Sr2ZnIn3 (Cm); r²SCAN; permittivity at 633 nm (ε1) 2.8; permittivity at 633 nm (ε2) 29
monoclinic Bi2AgSe4 (C2/m); r2SCAN+rVV10; permittivity at 633 nm (ε1) 12; permittivity at 633 nm (ε2) 6.6
monoclinic WV (P2_1/m); r²SCAN; permittivity at 633 nm (ε1) -0.31; permittivity at 633 nm (ε2) 24
monoclinic Ag2Pt5Pd4 (C2/m); r²SCAN; permittivity at 633 nm (ε1) -16; permittivity at 633 nm (ε2) 20
orthorhombic La3Ge3Si (Imm2); r²SCAN; permittivity at 633 nm (ε1) 2.9; permittivity at 633 nm (ε2) 14
tetragonal BiPd15Y4 (P4/mmm); r²SCAN; permittivity at 633 nm (ε1) 11; permittivity at 633 nm (ε2) 18
MoCr2Rh5 (I4/mmm); r²SCAN; permittivity at 633 nm (ε1) -18; permittivity at 633 nm (ε2) 35
tetragonal W3V2Ta (P4/mmm); r²SCAN; permittivity at 633 nm (ε1) -1.2; permittivity at 633 nm (ε2) 23
cubic GaZnRhSc (F-43m); r²SCAN; permittivity at 633 nm (ε1) 7.7; permittivity at 633 nm (ε2) 18
SrPd9As2 (I41/amd); r²SCAN; permittivity at 633 nm (ε1) -6.2; permittivity at 633 nm (ε2) 22
orthorhombic Cu10LaSr (Pmmm); r²SCAN; permittivity at 633 nm (ε1) -7.6; permittivity at 633 nm (ε2) 8.9
tetragonal In2RhNiLa (P4/nmm); r²SCAN; permittivity at 633 nm (ε1) -3.8; permittivity at 633 nm (ε2) 19